First-principles data

According to r²SCAN with HSE06 band edges, a Te monovacancy in Ag<sub>2</sub>TeO<sub>3</sub> (P2<sub>1</sub>/c) (remark: further charges may be stable) has a number of unpaired electrons per defect of charge +1 of 1, a number of unpaired electrons per defect of charge 0 of 2, a number of unpaired electrons per defect of charge -1 of 1, a number of unpaired electrons per defect of charge -3 of 1 and a number of unpaired electrons per defect of charge -4 of 0.00.